hexagonal MnFeGe: calculated and measured properties

### Lattice constant a
| source | value | notes |
|---|---|---|
| measured | 4.104 Å | MnGeNi type, hexagonal |
| measured | 4.1 Å | NiAs type |
| r²SCAN | 4.182 Å | calculated |

### Lattice constant c
| source | value | notes |
|---|---|---|
| measured | 5.224 Å | Ni2In type |
| measured | 5.223 Å | MnGeNi type, hexagonal |
| r²SCAN | 5.275 Å | calculated |